First-principles data

Si(100)-(2×1) with one H on each dimer atom and adsorbed SiCl$_{4}$, 0.85 intact molecules per nm² by r²SCAN+rVV10 -> shortest nonbonded distance from adsorbate Cl to surface H 2.98 Å, largest change in Si-Cl bond length on adsorption 0.004 Å